{"compound": "Be2Al3B4", "space_group": "P-3m1", "method": "r2SCAN", "volume per atom [Å3/atom]": 9.2}
{"compound": "RbKCl2", "space_group": "R-3m", "method": "HSE06", "calculated min. direct gap [eV]": 6.45}
{"compound": "CeCoGe", "space_group": "P4/nmm, no. 129", "method": "r2SCAN", "density [g/cm^3]": 7.68, "energy relative to the most stable decomposition products [meV atom⁻¹]": 9, "E_coh [eV per atom]": 4.78, "density of states at the Fermi energy [per eV per atom]": 1.23}
{"compound": "Ca2F6Pb", "space_group": "P-6, no. 174", "method": "HSE06", "volume per atom [Å3/atom]": 13.4}
{"compound": "Ge2Li4N6Sr3", "space_group": "C2/m, no. 12", "method": "r2SCAN", "elastic shear modulus [GPa]": 59, "elastic modulus [GPa]": 146}
{"compound": "InPd6Sm", "space_group": "I4/mmm, no. 139", "method": "the free ion's multiplets", "effective magnetic moment of the free f ion at 300 K [μ_B]": 1.6}
{"compound": "β-Cu2O7P2", "space_group": "C2/m, no. 12", "system": "metal: Li, role: cathode", "method": "r2SCAN", "average discharge voltage to a 1.5 V cutoff vs. Li metal [V]": 3.13, "specific capacity Q for Li at potentials ≥ 1.5 V [mAh/g]": 467, "ΔV/V0 after Li uptake to a lower cutoff of 1.5 V [%]": 33}
{"compound": "Hf2WRe3", "space_group": "Ama2", "method": "r2SCAN", "volume per atom [Å3/atom]": 17.4}
{"compound": "Mn5AsTe4", "space_group": "R-3m", "method": "r2SCAN", "formation energy per atom [eV per atom]": -0.48}
{"compound": "CaFeO4Si", "space_group": "Imma, no. 74", "method": "r2SCAN+U", "largest local moment [μ_B]": 3.49, "magnetic polarization J [T]": 0.00, "energy change from FM to the most stable non-FM ordering [meV per magnetic atom]": -8}
{"compound": "N3TaV", "space_group": "Pnma, no. 62", "method": "r2SCAN", "calculated band gap [eV]": 0.00}
{"compound": "Mg2Mn5O12", "space_group": "P2/m, no. 10", "method": "r2SCAN+U", "remark": "the magnetic order is undecided", "largest local moment [μ_B]": 2.72, "magnetic polarization J [T]": 0.84, "energy change from FM to the most stable non-FM ordering [meV per magnetic atom]": 0.0}
{"compound": "CMnN2", "space_group": "R-3m, no. 166", "method": "r2SCAN with spin-orbit coupling in second variation", "r2SCAN m_orb at the site with the largest local moment [μ_B]": 0.000}
{"compound": "ScCuGe", "space_group": "R3m", "method": "r2SCAN", "density [g/cm^3]": 6.01, "energy relative to the most stable decomposition products [meV atom⁻¹]": 41, "E_coh [eV per atom]": 4.60, "density of states at the Fermi energy [per eV per atom]": 0.14}
{"compound": "ClNd3O4", "space_group": "Pmma, no. 51", "method": "HSE06", "remark": "4f levels left out", "calculated min. direct gap [eV]": 2.85}
{"compound": "TiV2O7", "space_group": "Amm2", "method": "r2SCAN", "magnetic moment [μ_B/atom]": 0.00}